Calculated properties

Crystal, Symmetry, Method, Result
FFrI₂, P4/mmm, r2SCAN+rVV10, formation energy from the elements -1.44 eV atom⁻¹
Bi₅O₁₂Sb₂, C2/m, r2SCAN meta-GGA, imaginary part of the dielectric constant due to interband transitions at 3 eV 0.57; imaginary part of the dielectric constant due to interband transitions at 5 eV 6.2
CrF₆In₂Li, Fm-3m, r2SCAN with spin–orbit coupling, spin part of the magnetisation 0.25 T
Ba₂Pd₂Sr, P4/mbm, r2SCAN meta-GGA, optical absorption per unit volume of a small spherical particle in water between 400 and 700 nm 23 μm²/μm³; optical absorption per unit volume of a small spherical particle in water between 700 and 1350 nm 7.2 μm²/μm³
O₈RbRuS₂, C2/m, r2SCAN shifted to the HSE06 gap, static index of refraction (electronic only) 1.74; electronic dielectric constant 3.02; real part of the complex refractive index at 589 nm 1.78; long-wavelength Δn 0.119; birefringence value (Δn) at λ = 589 nm 0.169; photon energy at which the direct absorption coefficient reaches 1 μm⁻¹ 2.81 eV
Al₂GaZn, P6₃/mmc, r2SCAN meta-GGA, formation energy from the elements 0.06 eV atom⁻¹
CuO₂₀Ru₄Sr₁₀, I4/m, r2SCAN+U, saturation magnetic polarisation Js 0.024 T
RhPt7, Fm-3m, r2SCAN meta-GGA, imaginary part of the dielectric constant due to interband transitions at 3 eV 11; imaginary part of the dielectric constant due to interband transitions at 5 eV 4.3